DFT results

Within r²SCAN, a (112)-oriented triclinic DyYGaAlO6 surface [P-1, triclinic] is found to have a specific surface energy of 1.55 J m-2. Within r²SCAN, a V_Cu^{0} center in hexagonal CaY3CuAu3Si4 [P63/mmc, hexagonal] is found to have a change in total supercell magnetisation on introducing a vacancy of 0.00 Bohr magnetons.